Q: What does r²SCAN+rVV10 give for Sb4 Sn1 Te7 (space group P3̄m1)?
A: The rms displacement along one axis at 298 K (Sn) is 0.119 Å, the rms displacement along one axis at 298 K (Sb) is 0.126 Å and the rms displacement along one axis at 298 K (Te) is 0.106 Å.

Task: estimate the r²SCAN + spin-orbit coupling result for As4 Hf1 Pd4 Ti2 (space group Pm) (remark: The undoped crystal's own electrons and holes change the coefficient by 10 μV/K or more up to 10²⁰ per cm³ at 300 K, up to 10²¹ at 600 K and up to 10²¹ at 900 K, and the second set's often at heavier doping and lower temperature too. Those values, of which some even have their sign reversed, hang on the overlap, and on giving electrons and holes the same relaxation time. r2SCAN can close a real gap. HSE06 gives these bands no gap).
Answer: undoped Seebeck coefficient (300 K) -4 μV/K, undoped Seebeck coefficient (600 K) 12 μV/K and undoped Seebeck coefficient (900 K) 27 μV/K

Task: estimate the r²SCAN + spin-orbit coupling result for holes in Sm3AlC (space group Pm-3m) (remark: The undoped crystal's own electrons and holes change the coefficient by 10 μV/K or more up to 10²⁰ per cm³ at 300 K, up to 10²¹ at 600 K and up to 10²¹ at 900 K, and the second set's often at heavier doping and lower temperature too. Those values hang on the overlap, and on giving electrons and holes the same relaxation time. r2SCAN can close a real gap).
Answer: highest power factor over relaxation time (300 K) 14 ×10¹⁰ W/(m K² s), highest power factor over relaxation time (600 K) 32 ×10¹⁰ W/(m K² s) and highest power factor over relaxation time (900 K) 32 ×10¹⁰ W/(m K² s)

Q: What does DFT (r2SCAN) give for AgAsS2 (space group R-3)?
A: The energy of formation is -0.18 eV/atom.